At the r2SCAN+rVV10 level, Y₄Sb₂TeSe (space group No. 10) shows a free-carrier plasma energy without interband screening of 4.27 eV, a lowest unscreened intraband plasma energy over electric-field directions of 4.12 eV, an energy of the lowest plasmon mode of 1.37 eV, a width of the transparent region above the plasmon frequency of 0.00 eV, a total solar absorptance of an opaque surface of 58 % and a visible light transmission (VLT) through a 10 nm film of 53 %.

At the DFT (r2SCAN) level, Ag₅Zn₂Al₅ (space group No. 12) shows a free-carrier plasma energy without interband screening of 5.95 eV, a lowest unscreened intraband plasma energy over electric-field directions of 5.20 eV, an energy of the lowest plasmon mode of 12.58 eV, a Q_LSP (−ε′/ε″) at 633 nm of 0.99, a total solar absorptance of an opaque surface of 20 % and a visible light transmission (VLT) through a 10 nm film of 14 %.

According to r2SCAN+rVV10, C₁₂H₁₀Cl₂CuN₂O₅ (space group No. 2) has an energy above hull (E_hull) of 180 meV atom⁻¹, a cohesive energy per atom of 5.02 eV per atom and a calculated density of 2.02 g/cc.

According to DFT (r2SCAN), the 119Sn nuclear gamma resonance (NGR) spectrum of Ba₂PtAu₃Sn₄ (space group No. 115) has a mean isomer shift δ with respect to CaSnO₃ or SnO₂ of 2.03 mm/s.

According to r2SCAN with spin–orbit coupling, calcium selenite (space group No. 62) has an energy separation of the spin-split valence bands of 0.00 meV, a valence-band spin-splitting coefficient α of 0.00 eV Å, a spin splitting of the conduction band of 0.00 meV and a spin-splitting strength α in the conduction band of 0.00 eV Å.

According to DFT (r2SCAN), V₄Mn₅Fe (space group No. 123) has an orbital-resolved DOS at EF for V 3d (eV⁻¹ per V atom) of 0.56, an orbital-resolved DOS at EF for Mn 3d (eV⁻¹ per Mn atom) of 0.38 and an orbital-resolved DOS at EF for Fe 3d (eV⁻¹ per Fe atom) of 1.13.

According to DFT (r2SCAN), Sr₂MgIr₃Sb₄ (space group No. 115) has an interband imaginary permittivity ε″ at 0.5 eV of 47, an interband imaginary permittivity ε″ at 0.75 eV of 33, an interband imaginary permittivity ε″ at 1 eV of 27, an interband imaginary permittivity ε″ at 1.25 eV of 17, an interband imaginary permittivity ε″ at 1.5 eV of 12 and an interband imaginary permittivity ε″ at 2 eV of 7.7.

According to DFT (r2SCAN), Sc₆RhSn₂ (space group No. 189) has a magnetic moment at the Rh site of 0.10 μ_B and a magnetic moment at the Sn site of -0.05 μ_B.